Cs2MnPdCl6 (P4/mmm), transition: Néel | PBE force theorem, Monte Carlo | force-theorem Neel temperature 417 K